First-principles data

When an unsupported 8-cation-layer ZrO2 (100) slab cleaved from the cubic Fm-3m phase (unpassivated, symmetry enforced) is calculated with r2SCAN+rVV10 (remark: not checked against measurements; keeps its phase only while its symmetry is held; the k-mesh can miss a band edge), the ionisation energy I (mean of top and bottom faces) is 6.96 eV, the electron affinity averaged over both surfaces is 4.24 eV and the computed bandgap (counting any surface states) is 2.7 eV. We ran one-shot HSE06 on r2SCAN+rVV10 orbitals and geometries on a t-Hf0.5Zr0.5O2 (001) slab in vacuum (P42/nmc, 6 cation layers) (indexed with a = 3.6 Å, b = 3.6 Å, c = 5.2 Å, alternating Hf/Zr layers, coverage of 2 HCl per 26 Å² surface cell on each side) (remark: not checked against measurements; sensitive to the arrangement of H; the k-mesh can miss a band edge) and found that its ionisation energy I (mean of top and bottom faces) is 8.76 eV, its electron affinity averaged over both surfaces is 3.78 eV and its computed bandgap (counting any surface states) is 5.0 eV.